Calculated properties

compound  case  method  remark  charge state stable throughout the band gap of amorphous InGaZn4O7 [e]
H interstitial near the amorphous HfO2/amorphous InGaZn4O7 interface  1.8 Å from interface 1 in a-HfO2, bonded to 1 O for q = +1 and to 1 Ga + 1 Zn for q = -1  r2SCAN  one site in one model; shallow levels aren't counted  1